Calculated properties

1. Al(N(CH₃)₂)Br* → Al(N(CH₃)₂)* + Br* on Al-terminated Al₃Ti(110): harmonic transition-state theory on RPBE//rev-vdW-DF2 log10 k_fwd (s⁻¹) at 200 °C 4.5, log10 k_fwd (s⁻¹) at 300 °C 6.0, log10 k_fwd (s⁻¹) at 400 °C 7.0, log10 kb (s⁻¹ per site, unit coverages) at 300 °C 13.0
2. interstitial Co in amorphous HfO₂, charge state +3, EF at midgap, averaged over the lowest-energy site of each cell: r2SCAN meta-GGA (remark: not checked against measurements; a learned potential made the glass) solution energy with bulk cobalt as the reference state 2.05 eV, incorporation energy relative to an isolated Co atom -2.58 eV
3. a rearranged form of amorphous InGaZnO4 with OH, after adsorbing 5.2 HF per nm², 1.16 nm² cell: r2SCAN+rVV10 (remark: a rebuilt layer, which a real surface needn't reach; one patch of a glass that a learned potential made) q_Ga from Bader analysis before modification, averaged over surface Ga that will bond to 1 added F 1.93 e, avg. Bader partial charge, surface Ga carrying 1 added F, after modification 1.99 e, pre-modification average Ga–O back-bond distance (bonds that remain unbroken) at surface Ga sites that bind 1 added F 1.845 Å, mean Ga–O back-bond length after modification, intact back bonds of surface Ga bonded to 1 added F 1.860 Å
4. sixfold-coordinated site on the α-AlF₃ (01-12) surface, ligand transfer F* + BCl3 → Cl* + BFCl2, which hands Cl to a top Al atom (originally bonded to 6 F; already with 2 Cl in place of as many F), periodic surface cell, 1.92 nm² in area: r2SCAN+rVV10 (remark: the product has a lower form) d(Cl–Al) of the new bond in the product 2.10 Å
5. vapor-phase elimination of atomic Cl from OsO₂Cl to give OsO₂: ωB97M-V//ωB97X-D3(BJ) (remark: not checked against measurements) bond dissociation energy at 0 K 4.09 eV
6. clean Rh(111) surface, intact adsorbed PH3, adsorption density 1.01 nm⁻²: r2SCAN on r2SCAN+rVV10 geometries (remark: at best metastable, as a reacted form is lower) Φ_(surface+adsorbate) 4.48 eV
7. Al3Nb (space group I4/mmm), Al on Nb's site, D022 structure: RPBE + dilute-defect thermodynamics (remark: not checked against measurements) E_f,eff (low T, stoichiometric composition) 2.51 eV
8. reaction CN* → C* + N* on Ru/Si-terminated CsCl-type RuSi(110): rev-vdW-DF2 dTS(C-N), breaking bond 1.82 Å, magnitude of the TS imaginary frequency with the slab atoms held fixed 386 cm-1, q_ads(TS), net Bader charge -2.55 e, ΔE_ZPE‡ for the forward reaction -0.04 eV
9. amorphous 1:1:2 indium-gallium-zinc oxide, O atom (bonded to 2 Ga and 1 Zn; 3.90 Å from the defect) at interstitial H (charge +1; as a hydroxyl; nearest metals Ga at 2.3 Å, Zn at 2.4 Å, Zn at 2.5 Å, Zn at 2.6 Å and In at 3.1 Å): r2SCAN meta-GGA (remark: such values missed their lab check; a learned potential made the glass; the sign means little, as η is near 1) ¹⁷O C_Q 3.72 MHz, EFG tensor asymmetry 0.94
10. one adsorbed Cu atom at an A-type step (square microfacet) of Cu(111) with an alternating Cu–Al step edge: transition-state theory on r2SCAN+rVV10 (remark: this method missed its lab check on barriers; the added element's arrangement is assumed; only a scale, as the barrier is under 3 kT) k_terrace per path for hopping (T = 25 °C) 1.8e+11 s⁻¹, k_terrace per path for hopping (T = 100 °C) 3e+11 s⁻¹, k_terrace per path for hopping (T = 250 °C) 5.1e+11 s⁻¹, k_terrace per path for hopping (T = 400 °C) 6.9e+11 s⁻¹
11. Sn2 cluster on H-terminated Si(111) (one H per top Si atom), lowest-lying isomer found, unreacted with the support: DFT (PBEsol) (remark: the same calculation in r2SCAN+rVV10 missed its lab check; rests on an intact structure that is metastable against reacting with the surface) Eb/n relative to isolated adatoms (positive = attractive) 0.91 eV, E_detach (one atom to an isolated adatom) 1.82 eV
12. reaction Ti(N(CH3)2)(Cp)* → Ti(N(CH3)2)* + (Cp)* on Si-terminated TiSi(210) (axes b < c < a): optB88-vdW//rev-vdW-DF2 (remark: this method puts whole depositions too far uphill) reaction energy with each species adsorbed separately 1.38 eV
13. one gallium atom incorporated on the iridium sublattice of IrSi at 0.8 Å below the silicon-terminated (011) face, off-site relaxation of Ga, indices for a cell with b < a < c: rev-vdW-DF2 (remark: this method missed its lab check on pure metals) substitutional incorporation energy (Ga source: gaseous GaH₃ minus 3/2 H₂, Ir sink: crystalline Ir) -1.08 eV
14. amorphous SiO2 with 4.1 OH per nm², F atom (bonded to B; one of 2 alike) of intact adsorbed BF3, coverage 0.69 per nm²: r2SCAN on r2SCAN+rVV10 geometries (remark: one small patch, and a learned potential made the glass; the surface is metastable, as it has a lower form; at best metastable, as a reacted form is lower) Bader effective charge of fluorine in the ground state -0.84 e, Bader charge on core-ionised F, counting the hole's positive charge 0.01 e, extra electrons in the adsorbate's Bader volumes with the core hole relative to the ground state (overestimate of charge transfer) 0.09, full span of initial-state F 1s XPS shifts within the set of like atoms (highest − lowest) 0.13 eV
15. Mo/Ta₂N/Mo via interface, bcc (110) on both sides, with ≈10 Å of melt-quenched Ta₂N, ground state among 3 small samples only, first-named layer at the bottom, close-packed rows parallel across the stack: r2SCAN meta-GGA (remark: a learned potential made the glass; the film has reacted with the leads) average Bader charge of N atoms in the interlayer -1.71 e, average Bader charge of Ta atoms in the interlayer 0.79 e
16. 4H-silicon carbide, Fe_C center, polytype 4H, neutral defect, Fe relaxed away from the quasi-cubic C position, resembling a vacancy–interstitial pair: HSE06 hybrid DFT (remark: from a small supercell, whose images affect the defect strongly) Fe self-force constant along the softest principal axis 13.9 eV/Å², Fe self-force constant in the principal direction of intermediate stiffness 28.6 eV/Å², Fe self-force constant along the stiffest principal axis 28.7 eV/Å²
17. an isolated pair of neutral Ti and Ga atoms, lowest electronic state found, spin-unrestricted: scalar-relativistic Hartree-Fock (remark: unlike r2SCAN's) net number of unpaired electrons at 1.2 Å 5, net number of unpaired electrons at 1.5 Å 5, net number of unpaired electrons at 1.6 Å 5
18. MoO₂Br₂* dissociation to MoOBr₂* + O* over the hexagonal MoSi₂(10-11) surface with Si termination: rev-vdW-DF2 (remark: this method missed its lab check) activation barrier relative to the adsorbed reactant 0.76 eV, TS energy vs. gas-phase reactant -2.65 eV
19. gas-phase dissociation EtCHO⁺ → CH2CHO⁺ (rearranged) + CH3, parent molecule: propanal: ωB97M-V//ωB97X-D3(BJ) (remark: not checked against measurements) ΔE_diss(0 K) 2.74 eV
20. Al(N(CH₃)₃)* → Al* + N(CH₃)₃* on the Ir(111) surface: harmonic transition-state theory on optB88-vdW//rev-vdW-DF2 (remark: the same calculation in rev-vdW-DF2 missed its lab check on barriers) log10 k_fwd (s⁻¹) at 200 °C 0.1, log10 k_fwd (s⁻¹) at 300 °C 2.4, log10 k_fwd (s⁻¹) at 400 °C 4.0, log10 kb (s⁻¹ per site, unit coverages) at 300 °C 7.0
21. gas-phase dissociative ionization e⁻ + SiCl3(NEt2) → SiCl2(NEt2) + Cl⁺ + 2 e⁻: PBE0-D3(BJ)//ωB97X-D3(BJ) (remark: not checked against measurements) thermodynamic energy threshold E_thr at 0 K 17.60 eV
22. a-HfO₂ with a surface OH coverage of 6.7 per nm², reaction O-[C3H9Si]* + Hf(NMe2)4 → O-Hf(NMe2)3* + [C3H9Si]NMe2 (Hf(NMe2)4 = tetrakis(dimethylamido)hafnium) at a full inhibitor layer of methoxytrimethylsilane (bound by SiMe3(OMe) + H* → SiC3H9* + CH4O; 2.5 per nm²), less one molecule per cell,, 1.19 nm² of surface per supercell: r2SCAN+rVV10 (remark: one patch of a glass that a learned potential made) partial charge of the reacting O atom at the transition state from Bader analysis -1.39 e, partial charge of the reacting Si atom at the transition state from Bader analysis 2.94 e, partial charge of the reacting Hf atom at the transition state from Bader analysis 2.49 e, partial charge of the reacting N atom at the transition state from Bader analysis -1.42 e
23. antipolar o-ZrO₂ (Pbca) containing 6.25% Ga and 6.25% Sc on a cation basis plus compensating V_O on 3.12% of the O sublattice, zero stress, one Zr₂₈Ga₂Sc₂O₆₂ special quasirandom structure (SQS): r2SCAN+rVV10 average Bader charge per Ga atom 2.01 e, average Bader charge per Zr atom 2.68 e, average Bader charge per Sc atom 2.12 e, average Bader charge per O atom -1.34 e
24. dissociation of adsorbed CH₃ into adsorbed CH₂ and H on Mo(110): optB88-vdW//rev-vdW-DF2 (remark: the same calculation in rev-vdW-DF2 missed its lab check) activation barrier relative to the adsorbed reactant 0.69 eV
25. rearranged form of bare β-Ga2O3(010), after replacing 7.3 O per nm² by S, periodic surface cell, 1.37 nm² in area: r2SCAN+rVV10 (remark: a rebuilt layer, which a real surface needn't reach; from a provisional projection) avg. ICOHP (Ga–O back bonds, intact), before modification, surface Ga binding 1 added S -4.79 eV, ICOHP_avg,after of retained Ga–O back bonds for surface Ga coordinated by 1 added S -4.80 eV
26. the fcc Cu(111) / C11b WSi2(110) junction, listed from the bottom up, matched at 3:1 surface cells, strained by up to 1.9%, close-packed rows parallel: r2SCAN meta-GGA (remark: an idealized interface) net Bader charge per unit area of the lower Cu -0.8 e/nm², net areal Bader charge of the upper WSi₂ layer 0.8 e/nm²
27. β-Si3N4(0001) with 6.0 NH2 and 6.0 NH per nm², etch step (*N)2(*NH)Si(CF3) + HCl(g) → (*N)2(*NH)SiCl + CHF3(g) (HCl replacing CF3), 1.50 nm² cell: r2SCAN+rVV10 (remark: charges from the smooth valence density) net atomic charge of the reacting Si in the TS from Bader analysis 2.87 e, net atomic charge of the reacting C in the TS from Bader analysis 1.49 e, net atomic charge of the reacting Cl in the TS from Bader analysis -0.54 e, net atomic charge of the reacting H in the TS from Bader analysis 0.32 e
28. loss of one H atom from adsorbed SiHCH₂CHCH₂ to the Co/Si-terminated CoSi(100) surface, leaving SiCH₂CHCH₂* and H*: optB88-vdW//rev-vdW-DF2 (remark: the same calculation in rev-vdW-DF2 missed its lab check) activation barrier relative to the adsorbed reactant 0.31 eV
29. *Mo(NH)(PF₃)₂ → *Mo(PF₃)₂ + *NH on β-Mo₂N(001) (Mo/N-terminated): harmonic transition-state theory on r2SCAN+rVV10//rev-vdW-DF2 (remark: the same calculation in rev-vdW-DF2 missed its lab check on barriers) log10 k_fwd (s⁻¹) at 200 °C 8.1, log10 k_fwd (s⁻¹) at 300 °C 9.0, log10 k_fwd (s⁻¹) at 400 °C 9.6, log10 kb (s⁻¹ per site, unit coverages) at 300 °C 8.8
30. gas-phase reaction AlH(CH₃)₂ + H₂O₂ → Al(CH₃)₂(OOH) + H₂: ωB97M-V//ωB97X-D3(BJ) enthalpy change of the reaction at 298 K -143.3 kJ mol⁻¹, free enthalpy of reaction ΔrG at 100 °C and 1 bar -125.2 kJ mol⁻¹, free enthalpy of reaction ΔrG at 200 °C and 1 bar -120.9 kJ mol⁻¹, free enthalpy of reaction ΔrG at 300 °C and 1 bar -116.9 kJ mol⁻¹, free enthalpy of reaction ΔrG at 400 °C and 1 bar -113.2 kJ mol⁻¹
31. gaseous SnBrI2, name: bromodiiodotin: binary-encounter-Bethe (BEB) theory on Hartree-Fock orbitals with an ωB97M-V threshold (remark: not checked against measurements) Maxwellian electron-impact ionization rate coefficient at Te = 2 eV 8.3e-16 m³/s, Maxwellian electron-impact ionization rate coefficient at Te = 3 eV 6.2e-15 m³/s, Maxwellian electron-impact ionization rate coefficient at Te = 5 eV 3.6e-14 m³/s, Maxwellian electron-impact ionization rate coefficient at Te = 10 eV 1.6e-13 m³/s
32. amorphous 1:1:4 indium-gallium-zinc oxide, O atom (neighbours Zn at 1.92 Å (which has 4 O), Ga at 1.96 Å (5 O), Zn at 1.96 Å (5 O), Zn at 2.24 Å (5 O)), defect-free quenched configuration #1, spectral broadening 1 eV, measured ZnO peak used as the energy calibration standard: LAK with a full core hole on r2SCAN geometries (remark: such values missed their lab check; a learned potential made the glass) O K-edge XANES onset energy at σ = 0.25 Mb 531.84 eV, centroid energy of the O K-edge absorption spectrum between 528 and 548 eV 539.10 eV, location of the 1st of 4 maxima in the O K-edge absorption cross-section 533.5 eV, E_peak (O K-edge XAS, 2nd of 4 peaks) 538.1 eV, O K-edge absorption peak energy (3rd of 4 peaks) 542.7 eV, energy of the 4th of 4 peaks in the oxygen K-edge X-ray absorption spectrum 547.1 eV